SnPbBi₂O₆ in Pmm2 / DFT-PBE / orientationally averaged effective hole mass (harmonic average): 1.018 m0
HfZrO4 in Pc, -0.5% biaxial strain in the (001) plane / DFT-PBEsol / first-shell O bond distance (max.): 2.234 angstrom / relative change in the (001) interplanar spacing: 0.350 %
VZr₃C₄ in Pm3̄m / PW91 / volume per atom: 12.1 Å³ per atom
BaSe2 in I4/mmm / DFT-PBE (remark: without LO-TO splitting) / highest optical phonon frequency at Γ: 263 cm⁻¹
AlGa₂ScO₆ in R3, +3% biaxial strain in the (0001) plane, other dimensions held / HSEsol / theoretical energy band gap: 4.61 eV
CuIn in R-3m, on the lattice of AuIn / PBEsol+SOC / theoretical energy band gap: 0.00 eV
GaInSc₂S₆ in R3 / DFT-PBE / average electron effective mass: 0.55 m0
NbKNaSe₂ in P3m1 / DFT (LDA) (remark: doubtful: it includes the strain energy of another functional's geometry) / enthalpy of formation: -0.69 eV/atom
Sn₂SiGeSe₈, sheet / DFT-PBE / lattice constant a: 7.449 angstrom / unit cell dimension b: 12.92 angstrom / mean NN distance: 2.568 angstrom / height difference Δz between the highest and lowest atoms: 3.137 angstrom / minimum first-shell coordination distance d_min of Sn: 2.707 angstrom / first-shell Sn bond distance (max.): 2.724 angstrom
MoSeTe in P6₃mc, +0.5% biaxial strain in the (0001) plane / rev-vdW-DF2 / strain-induced change in total energy: 0.541 meV/atom / average in-plane stress (tensile positive): 0.855 GPa
alpha-ZnCl₂ / DFT-PBE (remark: doubtful) / isotropic Poisson ratio (VRH): 0.219
YSc2GaN4 in R-3m / WC / average electron effective mass: 0.31 m0
BiPb in Pm3̄m / DFT-PBEsol (remark: doubtful) / ΔE (vs. Cmmm phase): 6.08 meV/atom
Co3Ag3Sn2 in R3m, spins alternating (10-10) planes / WC / net magnetization: 0.00 μB/atom
YScIn2N4 in Cm, -2% biaxial strain in the (100) plane / DFT-r2SCAN / volume per atom: 12.5 Å³ per atom
VCrTe₄ in P2/m, +1.8% shear strain between [010] and [001] / rev-vdW-DF2 / mean NN distance: 2.687 angstrom / minimum first-shell coordination distance d_min of V: 2.698 angstrom / first-shell V bond distance (max.): 2.713 angstrom